Computed values

We ran r2SCAN meta-GGA on SnO2:Bi (P42/mnm, 6.25% of the Sn sublattice, [Bi] = 1.7×10²¹ cm⁻³) (periodic array of neutral dopants, at the undoped r2SCAN lattice, site symmetry mmm) (remark: not checked against measurements) and found that its mean nearest-neighbor distance of Bi is 2.171 Å, its shortest nearest-neighbor distance of Bi is 2.157 Å, its longest nearest-neighbor distance of Bi is 2.178 Å, its displacement of Bi from the lattice site is 0.00 Å, its magnetic moment per dopant is 0.93 μB and its mean nearest-neighbor distance of the replaced atom in the undoped host is 2.064 Å. We ran r2SCAN meta-GGA on InP (F-43m) with Bi on 6.25% of the P sites (1.2×10²¹ cm⁻³) (periodic array of neutral dopants, at the undoped r2SCAN+rVV10 lattice, site symmetry -43m) (remark: not checked against measurements) and found that its mean nearest-neighbor distance of Bi is 2.784 Å, its displacement of Bi from the lattice site is 0.00 Å and its mean nearest-neighbor distance of the replaced atom in the undoped host is 2.549 Å. We ran r2SCAN meta-GGA on Si (Fd-3m) doped with 0.781 at.% substitutional Bi (3.9×10²⁰ cm⁻³) (periodic array of neutral dopants, at the undoped r2SCAN lattice, site symmetry -43m) (remark: not checked against measurements) and found that its mean nearest-neighbor distance of Bi is 2.624 Å, its displacement of Bi from the lattice site is 0.00 Å and its mean nearest-neighbor distance of the replaced atom in the undoped host is 2.357 Å. When Ge (Fd-3m) doped with 1.56 at.% substitutional Bi (6.8×10²⁰ cm⁻³) (periodic array of neutral dopants, at the undoped r2SCAN lattice, site symmetry -43m) is calculated with r2SCAN meta-GGA (remark: not checked against measurements), the mean nearest-neighbor distance of Bi is 2.692 Å, the displacement of Bi from the lattice site is 0.00 Å and the mean nearest-neighbor distance of the replaced atom in the undoped host is 2.458 Å. When Si (Fd-3m) with Bi on 3.12% of the Si sites (1.5×10²¹ cm⁻³) (periodic array of neutral dopants, at the undoped r2SCAN lattice, site symmetry -43m) is calculated with r2SCAN meta-GGA (remark: not checked against measurements), the mean nearest-neighbor distance of Bi is 2.626 Å, the displacement of Bi from the lattice site is 0.00 Å and the mean nearest-neighbor distance of the replaced atom in the undoped host is 2.357 Å.